Computed values

formula & symmetry & system & method & calculated energy gap [eV] \\
\hline
Sc₂Pt₂In & P4/mbm, #127 & (100)-oriented surface, 11.3 Å film & HSE06 & 0.00 \\
Li₂NiO₂ & P3̄m1, #164 & (0001)-oriented surface, 9.9 Å film & HSE12s & 3.44 \\
Y₆PSe₃S₂ & C2/m, #12 & (010)-oriented surface, 17.7 Å film & HSE06 & 0.00 \\
Sc4HfCu5 & P4/mmm & - & r2SCAN & 0.00 \\